Calculations on RbGdMgSe3 in Cmcm with HSE06 yield a calculated minimum direct band gap of 3.40 eV.